Calculated properties

AK13 gives rubidium magnesium chloride (Pm-3m, cubic) (biaxially strained by -1% in the (110) plane) a computed minimum vertical band gap of 7.079 eV.
HSEsol gives KErS2 (R-3m, rhombohedral) (remark: not the ground state) a magnetic moment per atom of 0.75 Bohr magnetons per atom.
r2SCAN predicts that FeGa2Si (P63/mmc) (-1.2% biaxial strain in the (0001) plane) has a V/N of 13.2 Å³/atom.
LDA predicts that HfGeSi2O8 (Immm, orthorhombic) has a harmonic mean of the directional hole effective masses of 1.492 m_0.
r²SCAN+rVV10 gives PtTa2S3Se3 (P3m1, trigonal) a computed bandgap energy of 0.00 eV.
HISS predicts that B2Al2NAs2P (P1) has a harmonic mean of the directional hole effective masses of 0.319 m_0 and a mixing energy relative to B2Al2NP3 and B2Al2NAs3 in the C2 structure of -8.958 meV/atom.
WC gives Ta2NbIr (Fm-3m, cubic) a N(E) within ~0.2 eV of EF of 0.443 states/eV per atom and an average vF of 3.574 10⁵ m/s.
HSE06 predicts that RbMoSO6 (P312) has a computed bandgap energy of 1.80 eV.
PBEsol+U predicts that ordered Cs1.5Rb0.5AuP (Pm, monoclinic) has a harmonic mean of the directional hole effective masses of 0.898 m_0.
In experiments on unstrained In2O3 (Ia-3), the electronic permittivity is 4.5. In experiments on unstrained In2O3 (cubic, Tl2O3 type, Ia-3), the refractive index is 2.08 (at 589.3 nm). r2SCAN predicts that bixbyite In2O3 (Ia-3) (+3% biaxial strain in the (111) plane) has a lowest Γ-point phonon frequency excluding acoustic modes (imaginary reported as negative) of 97.19 cm^-1, an average ε∞ of 4.444 and an isotropically averaged refractive index n(λ → ∞) of 2.108.
PET-OMat-S (machine-learned potential) predicts that Ca3CoC4 (C2/m, monoclinic) (biaxially strained by -0.5% in the (100) plane) (remark: doubtful: it relaxed to a cell whose proportions differ from the given one's by over 8%) has an energy difference ΔE with respect to the unstrained lattice of 0.169 meV/atom and a mean biaxial stress (tension positive) of -0.369 GPa.
MS1 gives Sr2MnO3 (Immm) (-0.5% uniaxial strain along [010]) a N(E) within ~0.2 eV of EF of 0.131 states/eV per atom, a spin polarisation in the vicinity of the Fermi level of 11.22 % and a largest on-site spin moment of 3.104 μB.
HSE06 gives SrCa2Zn (P4/mmm, tetragonal) a Debye temperature ΘD from the average sound velocity of 209.9 K.
SCAN predicts that CrIr3 (Pm-3m, cubic) has a magnetic moment per atom of 0.36 Bohr magnetons per atom.
r2SCAN gives ordered In0.5Al0.5N (P3m1, trigonal) (-0.75% strain applied along the [0001] axis) a V/N of 12.9 Å³/atom.
PET-OMat-S (machine-learned potential) predicts that YAgSSe (Cmm2, orthorhombic) (+0.75% strain applied along the [010] axis) has a V/N of 23.4 Å³/atom.
PBEsol gives Al4P2BiSb (P-4m2) (remark: doubtful: the gap is so narrow that the bands may be inverted) a harmonic mean of the directional hole effective masses of 0.187 m_0.
Experimentally, Al (Fm-3m) has a band gap of 0 eV (a metal, no gap). HISS predicts that face-centered cubic aluminum has a computed bandgap energy of 0.00 eV.
AM05 predicts that ordered CdS0.6Se0.4 (R-3m, rhombohedral) has a N(E) within ~0.2 eV of EF of 0.135 states/eV per atom.
PBEsol gives K2YInO4 (P2/m, monoclinic) (remark: without LO-TO splitting) a highest Γ-point phonon frequency of 498 cm^-1.
r2SCAN predicts that WTiSn2S8 (C2/m, monoclinic) has a V/N of 22.5 Å³/atom.
r2SCAN gives Ni8Sn (I4/mmm, tetragonal) (biaxially strained by -1.5% in the (001) plane) (remark: without LO-TO splitting) a highest Γ-point phonon frequency of 289 cm^-1.
PET-OMAD-S (machine-learned potential) gives ordered Mg0.5Hg0.5Te (I-42d, tetragonal) a ΔHf of -0.47 eV/atom.
WC predicts that ScSbO4 (Cmmm, orthorhombic) (-0.8% strain applied along the [010] axis) has a computed bandgap energy of 1.37 eV.